Simulation summary

[r2SCAN] rhombohedral BaC6 in R-3m: K0 = 145 GPa
[r2SCAN] hexagonal Ni2Te3 in P63/mmc: K0 = 42 GPa
[r2SCAN] tetragonal Sc4CSb2 in I4/mmm, non-spin-polarized: K0 = 83 GPa
[r2SCAN] MoCrP2 in P63/mmc: K0 = 137 GPa
[r2SCAN] hexagonal CdAu2Ag3 in P-62m: K0 = 114 GPa
[r2SCAN] trigonal IrOs2Hf3 in P-3m1: K0 = 225 GPa
[r2SCAN] orthorhombic MoTiCaO5 in Pmn21: K0 = 74 GPa
[r2SCAN] orthorhombic V7Ta5B8 in Amm2: K0 = 271 GPa